{"formula": "B1 CTa", "case": "neutral missing tantalum atom, 32-site supercell, μ_Ta at the Ta-rich limit", "xc": "PET-OMat-S (machine-learned potential)", "E_form [eV]": 3.54}
{"formula": "rhombohedral CdLi2P2Zn", "sg": "#160", "case": "aluminum at the zinc position, biaxial ε_∥ = +2% in (0001) ({111} in cubic indices), 1/4 substitution", "xc": "LDA", "calculated largest spacing between adjacent energy levels near the Fermi level [eV]": 0.875, "calculated E_LUMO − E_HOMO [eV]": 0.000}
{"formula": "Mg5Au", "sg": "R32", "xc": "r²SCAN", "density of states within about 0.2 eV of the Fermi energy [states/eV per atom]": 0.279}
{"formula": "monoclinic CGe3Si4", "sg": "#8", "case": "neutral missing silicon atom (site 1 of 4), supercell of 32 atoms", "xc": "r²SCAN", "density of states within about 0.4 eV of the Fermi energy [states/eV per atom]": 0.172}
{"formula": "orthorhombic NaNb2O5", "sg": "#65", "xc": "PBEsol", "density of states within about 0.4 eV of the Fermi energy [states/eV per atom]": 0.191}
{"formula": "rock-salt CSn", "case": "gallium at the tin position, 1 of 16 replaced", "xc": "SevenNet-l3i5 (machine-learned potential)", "substitution energy E_sub [eV]": -0.28}
{"formula": "orthorhombic GeNi2Si", "sg": "#31", "xc": "optB88-vdW", "density of states within about 0.2 eV of the Fermi energy [states/eV per atom]": 0.277}
{"formula": "tetragonal AlAs3Ga2", "sg": "#119", "case": "neutral missing gallium atom, supercell of 54 atoms", "xc": "PBE", "mean outward NN displacement Δr around the defect [Å]": -0.162, "greatest distance moved by any host atom [Å]": 0.172}
{"formula": "delafossite CoO2Pd (11-20) surface", "sg": "#166", "case": "5.6 Å thin film", "xc": "PBEsol", "density of states within about 0.2 eV of the Fermi energy [states/eV per atom]": 0.724}
{"formula": "Ag2ClBr", "sg": "R-3m", "case": "(11-20) surface, 3.9 Å film", "xc": "PBEsol", "electron affinity [eV]": 4.36}
{"formula": "monoclinic Ga4SSeTe2", "sg": "#8", "xc": "r2SCAN+D4", "remark": "doubtful: it includes the strain energy of another functional's geometry", "formation enthalpy [eV/atom]": -0.53}
{"formula": "monoclinic As8GeK4Na4Si3", "sg": "#5", "xc": "LDA", "remark": "doubtful: it includes the strain energy of another functional's geometry", "energy of mixing ΔE_mix (reference states: KNaGeAs2 and KNaSiAs2, both in space group Ima2) [meV atom⁻¹]": 0.420}
{"formula": "CoZn3O4", "sg": "Pm", "case": "Al substituting for Zn (site 3 of 3), 1 in 12", "xc": "r²SCAN", "remark": "doubtful: it includes the strain energy of another functional's geometry", "substitution energy E_sub [eV]": -2.67}
{"formula": "monoclinic Ba4Cd3O4Se4Zn", "sg": "#6", "xc": "PBE", "mean nearest-neighbour distance of Zn [Å]": 2.064, "mean nearest-neighbour distance of Cd [Å]": 2.171}
{"formula": "B3N2P", "sg": "P3m1", "case": "(11-20) surface, 8.3 Å film", "xc": "r²SCAN", "ionization potential [eV]": 4.68}
{"formula": "TiPdSi2", "sg": "Pmc21", "case": "(010) surface, 14.3 Å film", "xc": "PBEsol", "E_surf [J m⁻²]": 1.58}